2H-gallium(III) phosphide, vacant P site by r²SCAN with HSE06 band edges (remark: further charges may be stable) → (+/-) CTL above the VBM 1.03 eV, (+/-) CTL below the CBM 1.13 eV, (-/3-) CTL above the VBM 1.54 eV, (-/3-) CTL below the CBM 0.62 eV